{"compound": "AsOF", "space_group": "Cc, No. 9", "system": "+3% isotropic strain within the (100) plane", "method": "PBEsol+D3", "average electron effective mass [mₑ]": 0.85}
{"compound": "CuAu2Sb4", "space_group": "R-3m, No. 166", "method": "hybrid DFT (HSE06)", "remark": "without LO-TO splitting", "maximum zone-center phonon frequency (no LO-TO splitting) [cm⁻¹]": 164}
{"compound": "Ir6CrTa", "space_group": "P4/mmm, No. 123", "method": "hybrid DFT (HSE06)", "calculated energy gap [eV]": 0.0}
{"compound": "GaAlAg4", "space_group": "Pmc21, No. 26", "method": "HSEsol", "calculated energy gap [eV]": 0.0}